LDA gives CdMg₃F₈ (space group #65) (remark: doubtful) an orientationally averaged effective hole mass (harmonic average) of 1.524 m_e.
r2SCAN predicts that Ni₃Si (space group #221) (+1% isotropic strain within the (110) plane) has a density of states within about 0.2 eV of the Fermi energy of 0.558 states/eV per atom, a ⟨vF⟩ of 1.555 10⁵ m/s, an energy difference ΔE with respect to the unstrained lattice of 2.944 meV per atom and a ⟨σ∥⟩ (tension positive) of 4.465 GPa.
PBEsol+D3(BJ) gives Ga4N2PAs (space group P3m1) (P3m1 order with 40% unlike pairs) a computed band gap Eg of 0.00 eV.
GW (G0W0 from r²SCAN) predicts that C₁₀H₁₂N₂ (space group #14) (at 1 GPa) has a computed minimum direct band gap of 6.298 eV.